Simulation summary

Compound	Case	Theory	Result
N2H4 adsorbed on CH2CHCH2-precovered Mo(110) with 2.7 CH2CHCH2 per nm²	1.12 nm² of surface per periodic cell	rev-vdW-DF2	closest N(ads)–Mo(surf) contact 2.29 Å; maximum N–H bond distance in the adsorbate 1.04 Å; r(N–N) within the adsorbate 1.46 Å
CH3N adsorbed on Mo/N-terminated β-Mo2N(001)	-	rev-vdW-DF2	closest N(ads)–Mo(surf) contact 2.24 Å; r(C–H) within the adsorbate 1.10 Å; r(C–N) within the adsorbate 1.48 Å